DFT results

We ran r2SCAN on Rb2YCu3F12 (C2) and found that its formation energy relative to the convex hull is 58 meV per atom, its cohesive energy of the solid is 4.20 eV atom⁻¹ and its ρ is 4.02 g/cm^3.
When AgPtCa6Sr2 (Fm-3m, cubic) is calculated with r2SCAN, the ΔHf is -0.29 eV atom⁻¹.
We ran r2SCAN+rVV10 on BaPdAs (P-6m2) and found that its bulk resistivity times mean free path along the axis where the product is largest is 104 ×10⁻¹⁶ Ω m².
When MnTl2Br2Cl2 (C2/m, monoclinic) is calculated with r2SCAN+U+rVV10, the ⟨V_Bader⟩(Tl) is 31.5 Å3, the ⟨V_Bader⟩(Mn) is 12.0 Å3, the ⟨V_Bader⟩(Br) is 33.7 Å3 and the ⟨V_Bader⟩(Cl) is 30.5 Å3.
We ran r2SCAN on K3Bi2As3O12 (C2/c, monoclinic) and found that its calculated minimum direct band gap with spin-orbit coupling is 3.45 eV.
When In3Ni12Ta (P4/mmm, tetragonal) is calculated with r2SCAN, the principal EFG component Vzz at the Ta site is 2.85 ×10²¹ V/m², the asymmetry parameter η of the Ta EFG tensor is 0.00, the Ta quadrupolar coupling magnitude is 219 MHz and the highest zero-field quadrupole resonance frequency of the Ta nuclei is 46.9 MHz.
We ran r2SCAN on Hf2Pt2SnGe (Pm) and found that its average electron effective mass is 0.88 m₀.
When Rb2GaBS4 (Fddd) is calculated with r2SCAN+rVV10, the n-type DOS effective mass is 1.3 m₀, the CB effective density of states at 300 K is 3.8e+19 cm⁻³, the energy separation to the next conduction band is 0.09 eV, the mh* is 2.2 m₀, the effective hole mass for density of states calculations is 2.9 m₀ and the Nv at 300 K is 1.2e+20 cm⁻³.